{"compound": "gas-phase dissociation SnF4(thf) → SnF4 + THF", "system": "thf: tetrahydrofuran", "method": "r2SCAN-D4//ωB97X-D3(BJ)", "remark": "not checked against measurements", "bond cleavage energy at 0 K [eV]": 1.10}
{"compound": "first transition state in the aqueous oxidation of the Si-Si bond of SiH(OSiH3)(SiH3)-SiH3 (a cluster model of silicon's native oxide) by H2O2", "system": "3 further explicit waters, etchant at 1 mol/L, multistep oxidation; at this point: Si-O forms and 2 H transfers", "method": "ωB97M-V/SMD//B3LYP-D4", "bond order (Wiberg) of the Si–Si linkage to the departing fragment": 0.93, "net atomic charge of the silicon centre from intrinsic atomic orbitals [e]": 0.71, "leaving-silicon IAO charge [e]": 0.33, "WBI(Si–O, forming)": 0.38}